{"formula": "crystalline SiO2 in the α-cristobalite form, (101) face, with 4.9 F atoms/nm²", "case": "ligand transfer F* + SnCl2 → Cl* + SnFCl, which hands Cl to a top Si atom (originally bonded to 3 O and 1 F), 1.63 nm² cell", "xc": "RPBE//r2SCAN+rVV10", "remark": "r2SCAN+rVV10 missed its lab check on barriers; a lower path may exist", "activation barrier (from the adsorbed state) [eV]": 1.26, "transition-state energy (relative to the separated reactants) [eV]": 1.43, "reverse barrier (from the adsorbed products) [eV]": 0.55, "overall barrier (largest rise from any state to a later one, desorption included) [eV]": 1.43}